Simulation summary

[a collision-limit estimate on r2SCAN-D4//PBE0-D3(BJ)] gas-phase reaction W(CO)5(NMe3) → W(CO)5 + NMe3 (remark: not checked against measurements): log10 of an upper bound on the high-pressure rate constant in s⁻¹ (200 °C) = 3.5, log10 of an upper bound on the high-pressure rate constant in s⁻¹ (300 °C) = 6.3, log10 of an upper bound on the high-pressure rate constant in s⁻¹ (400 °C) = 8.3
[a collision-limit estimate on ωB97M(2)//PBE0-D3(BJ)] gas-phase reaction Co(tBu-dad)2 → Co(tBu-dad) + tBu-dad, tBu-dad: 1,4-di-tert-butyl-1,4-diazabutadiene (remark: not checked against measurements; a ground state's spin is unsure): log10 of an upper bound on the high-pressure rate constant in s⁻¹ (200 °C) = -13.5, log10 of an upper bound on the high-pressure rate constant in s⁻¹ (300 °C) = -7.4, log10 of an upper bound on the high-pressure rate constant in s⁻¹ (400 °C) = -3.1
[a collision-limit estimate on r2SCAN-D4//PBE0-D3(BJ)] gas-phase reaction SnCl(OiPr)3 → SnCl(OiPr)2 + OiPr (remark: not checked against measurements): log10 of an upper bound on the high-pressure rate constant in s⁻¹ (200 °C) = -11.0, log10 of an upper bound on the high-pressure rate constant in s⁻¹ (300 °C) = -5.4, log10 of an upper bound on the high-pressure rate constant in s⁻¹ (400 °C) = -1.4
[a collision-limit estimate on r2SCAN-D4//PBE0-D3(BJ)] gas-phase reaction TaCl4(OCH2CF3) → TaCl4 + OCH2CF3 (remark: not checked against measurements): log10 of an upper bound on the high-pressure rate constant in s⁻¹ (200 °C) = -21.7, log10 of an upper bound on the high-pressure rate constant in s⁻¹ (300 °C) = -14.4, log10 of an upper bound on the high-pressure rate constant in s⁻¹ (400 °C) = -9.3
[a collision-limit estimate on ωB97M-V//PBE0-D3(BJ)] gas-phase reaction CoF3 → CoF2 + F (remark: not checked against measurements; unsure, as CCSD(T) disagrees): log10 of an upper bound on the high-pressure rate constant in s⁻¹ (200 °C) = -14.6, log10 of an upper bound on the high-pressure rate constant in s⁻¹ (300 °C) = -9.3, log10 of an upper bound on the high-pressure rate constant in s⁻¹ (400 °C) = -5.5
[a collision-limit estimate on ωB97M-V//PBE0-D3(BJ)] gas-phase reaction Mo(NEt2)4 → Mo(NEt2)3 + NEt2 (remark: not checked against measurements): log10 of an upper bound on the high-pressure rate constant in s⁻¹ (200 °C) = -8.3, log10 of an upper bound on the high-pressure rate constant in s⁻¹ (300 °C) = -3.1, log10 of an upper bound on the high-pressure rate constant in s⁻¹ (400 °C) = 0.6
[a collision-limit estimate on r2SCAN-D4//PBE0-D3(BJ)] gas-phase reaction Ru(EtCp)(dmpd) → Ru(dmpd) + EtCp, dmpd: 2,4-dimethylpentadienyl (remark: not checked against measurements): log10 of an upper bound on the high-pressure rate constant in s⁻¹ (200 °C) = -33.4, log10 of an upper bound on the high-pressure rate constant in s⁻¹ (300 °C) = -23.7, log10 of an upper bound on the high-pressure rate constant in s⁻¹ (400 °C) = -16.9
[a collision-limit estimate on CCSD(T)//PBE0-D3(BJ)] the gas-phase reaction Rh(allyl)(CO)3 → Rh(CO)3 + allyl (remark: not checked against measurements; the program warned about an electronic state): log10 of an upper bound on the high-pressure rate constant in s⁻¹ (200 °C) = -7.4, log10 of an upper bound on the high-pressure rate constant in s⁻¹ (300 °C) = -2.6, log10 of an upper bound on the high-pressure rate constant in s⁻¹ (400 °C) = 0.8
[a collision-limit estimate on PBE0-D3(BJ)] the gas-phase reaction Ir(EtCp)(C2H4)2 → Ir(EtCp)(C2H4) + C2H4 (remark: not checked against measurements): log10 of an upper bound on the high-pressure rate constant in s⁻¹ (200 °C) = -4.0, log10 of an upper bound on the high-pressure rate constant in s⁻¹ (300 °C) = 0.0, log10 of an upper bound on the high-pressure rate constant in s⁻¹ (400 °C) = 2.7
[a collision-limit estimate on PBE0-D3(BJ)] gas-phase reaction B(OiPr)3 → B(OiPr)2 + OiPr (remark: not checked against measurements): log10 of an upper bound on the high-pressure rate constant in s⁻¹ (200 °C) = -38.7, log10 of an upper bound on the high-pressure rate constant in s⁻¹ (300 °C) = -28.2, log10 of an upper bound on the high-pressure rate constant in s⁻¹ (400 °C) = -20.8
[a collision-limit estimate on PBE0-D3(BJ)] gas-phase reaction SbH2(OtBu) → SbH2 + OtBu (remark: not checked against measurements): log10 of an upper bound on the high-pressure rate constant in s⁻¹ (200 °C) = -9.6, log10 of an upper bound on the high-pressure rate constant in s⁻¹ (300 °C) = -4.7, log10 of an upper bound on the high-pressure rate constant in s⁻¹ (400 °C) = -1.3
[a collision-limit estimate on CCSD(T)//PBE0-D3(BJ)] the gas-phase reaction In(NMe2)(OiPr)2 → In(OiPr)2 + NMe2 (remark: not checked against measurements): log10 of an upper bound on the high-pressure rate constant in s⁻¹ (200 °C) = -6.6, log10 of an upper bound on the high-pressure rate constant in s⁻¹ (300 °C) = -2.0, log10 of an upper bound on the high-pressure rate constant in s⁻¹ (400 °C) = 1.1
[a collision-limit estimate on ωB97M(2)//PBE0-D3(BJ)] gas-phase reaction Fe(CO)4(CNMe) → Fe(CO)3(CNMe) + CO, CNMe: methyl isocyanide (remark: not checked against measurements; far from the other functionals; a ground state's spin is unsure): log10 of an upper bound on the high-pressure rate constant in s⁻¹ (200 °C) = -8.7, log10 of an upper bound on the high-pressure rate constant in s⁻¹ (300 °C) = -3.6, log10 of an upper bound on the high-pressure rate constant in s⁻¹ (400 °C) = -0.1
[a collision-limit estimate on ωB97M(2)//PBE0-D3(BJ)] gas-phase reaction BiMe2Cl → BiMe2 + Cl (remark: not checked against measurements): log10 of an upper bound on the high-pressure rate constant in s⁻¹ (200 °C) = -19.7, log10 of an upper bound on the high-pressure rate constant in s⁻¹ (300 °C) = -13.4, log10 of an upper bound on the high-pressure rate constant in s⁻¹ (400 °C) = -9.0
[a collision-limit estimate on PBE0-D3(BJ)] gas-phase reaction PtBr → Pt + Br (remark: not checked against measurements; spin-orbit coupling is treated only roughly; a ground state's spin is unsure): log10 of an upper bound on the high-pressure rate constant in s⁻¹ (200 °C) = -13.8, log10 of an upper bound on the high-pressure rate constant in s⁻¹ (300 °C) = -8.8, log10 of an upper bound on the high-pressure rate constant in s⁻¹ (400 °C) = -5.3
[a collision-limit estimate on ωB97M(2)//PBE0-D3(BJ)] the gas-phase reaction Cu(mmp)2 → Cu(mmp) + mmp, mmp: 1-methoxy-2-methyl-2-propoxo (remark: not checked against measurements): log10 of an upper bound on the high-pressure rate constant in s⁻¹ (200 °C) = -13.8, log10 of an upper bound on the high-pressure rate constant in s⁻¹ (300 °C) = -7.7, log10 of an upper bound on the high-pressure rate constant in s⁻¹ (400 °C) = -3.3
[a collision-limit estimate on CCSD(T)//PBE0-D3(BJ)] gas-phase reaction NbCl4(NEtMe) → NbCl4 + NEtMe (remark: not checked against measurements): log10 of an upper bound on the high-pressure rate constant in s⁻¹ (200 °C) = -8.6, log10 of an upper bound on the high-pressure rate constant in s⁻¹ (300 °C) = -3.7, log10 of an upper bound on the high-pressure rate constant in s⁻¹ (400 °C) = -0.3
[a collision-limit estimate on ωB97M(2)//PBE0-D3(BJ)] the gas-phase reaction AlH2Me → AlHMe + H (remark: not checked against measurements): log10 of an upper bound on the high-pressure rate constant in s⁻¹ (200 °C) = -22.4, log10 of an upper bound on the high-pressure rate constant in s⁻¹ (300 °C) = -15.5, log10 of an upper bound on the high-pressure rate constant in s⁻¹ (400 °C) = -10.6
[a collision-limit estimate on r2SCAN-D4//PBE0-D3(BJ)] gas-phase reaction [AlH3]2 → 2 AlH3 (remark: not checked against measurements): log10 of an upper bound on the high-pressure rate constant in s⁻¹ (200 °C) = -0.6, log10 of an upper bound on the high-pressure rate constant in s⁻¹ (300 °C) = 2.4, log10 of an upper bound on the high-pressure rate constant in s⁻¹ (400 °C) = 4.5
[a collision-limit estimate on ωB97M-V//PBE0-D3(BJ)] the gas-phase reaction Ba(iPr-fmd)2 → Ba(iPr-fmd) + iPr-fmd, iPr-fmd: N,N'-diisopropylformamidinato (remark: not checked against measurements): log10 of an upper bound on the high-pressure rate constant in s⁻¹ (200 °C) = -24.8, log10 of an upper bound on the high-pressure rate constant in s⁻¹ (300 °C) = -16.8, log10 of an upper bound on the high-pressure rate constant in s⁻¹ (400 °C) = -11.1
[a collision-limit estimate on ωB97M(2)//PBE0-D3(BJ)] gas-phase reaction Hf(nBu)(NMe2)3 → Hf(NMe2)3 + nBu (remark: not checked against measurements): log10 of an upper bound on the high-pressure rate constant in s⁻¹ (200 °C) = -15.3, log10 of an upper bound on the high-pressure rate constant in s⁻¹ (300 °C) = -9.0, log10 of an upper bound on the high-pressure rate constant in s⁻¹ (400 °C) = -4.7
[a collision-limit estimate on PBE0-D3(BJ)] gas-phase reaction PBr3 → PBr2 + Br (remark: not checked against measurements): log10 of an upper bound on the high-pressure rate constant in s⁻¹ (200 °C) = -10.5, log10 of an upper bound on the high-pressure rate constant in s⁻¹ (300 °C) = -5.7, log10 of an upper bound on the high-pressure rate constant in s⁻¹ (400 °C) = -2.4
[a collision-limit estimate on PBE0-D3(BJ)] the gas-phase reaction SiH3(iBu) → SiH3 + iBu (remark: not checked against measurements): log10 of an upper bound on the high-pressure rate constant in s⁻¹ (200 °C) = -18.6, log10 of an upper bound on the high-pressure rate constant in s⁻¹ (300 °C) = -12.1, log10 of an upper bound on the high-pressure rate constant in s⁻¹ (400 °C) = -7.4
[a collision-limit estimate on ωB97M-V//PBE0-D3(BJ)] gas-phase reaction HfCp2Me2 → HfCpMe2 + Cp (remark: not checked against measurements): log10 of an upper bound on the high-pressure rate constant in s⁻¹ (200 °C) = -26.5, log10 of an upper bound on the high-pressure rate constant in s⁻¹ (300 °C) = -18.1, log10 of an upper bound on the high-pressure rate constant in s⁻¹ (400 °C) = -12.3